Rb3Sr2NpO6 (space group No. 12) by r²SCAN+U -> magnetic moment 0.17 μB/atom
Ac3CoO6 (space group No. 36) by r²SCAN+U -> magnetic moment 0.40 μB/atom
Cd2NiPaO6 (space group No. 12) by r²SCAN+U -> magnetic moment 0.10 μB/atom
Na2AgRhF8 (space group Cmmm) by r²SCAN -> magnetic moment 0.00 μB/atom
FeNi4 (space group No. 87) by r²SCAN -> magnetic moment 1.16 μB/atom [measured: FeNi4 (fcc, Fm-3m): saturation moment per atom = 1 μB (0 K)]
NbV2Co9 (space group P4/mmm) by r²SCAN -> magnetic moment 0.46 μB/atom
Ni6InAl (space group No. 123) by r²SCAN -> magnetic moment 0.22 μB/atom
CoBrF2 (space group No. 12) by r²SCAN+U+rVV10 -> magnetic moment 0.75 μB/atom